Dy₂NiO₆Ru (#14) was studied in DFT-r2SCAN (remark: 4f moments left out), where its largest atomic moment equals 1.57 μB, its magnetisation equals 0.00 T and its lead of parallel spins over the best other order equals -44 meV per magnetic atom.
Tm3B5O12 (Pmna) was studied in DFT-PBEsol, where its bulk modulus equals 206 GPa.